Calculated properties

| Compound | Space group | Functional | Direct absorption onset at α = 1 μm⁻¹ [eV] | Theoretical onset energy in excess of the band gap Eg [eV] | Direct absorption onset at α = 10 μm⁻¹ [eV] | Coefficient of direct absorption for 589 nm light [per μm] | Theoretical maximum power conversion efficiency of a 0.5 μm thick solar cell from direct absorption [%] |
|---|---|---|---|---|---|---|---|
| C7H13Cl2N3O2 | P21 | r2SCAN+rVV10 shifted to the HSE06 gap | 5.65 | 0.04 | 5.72 | 0.00 | 0.0 |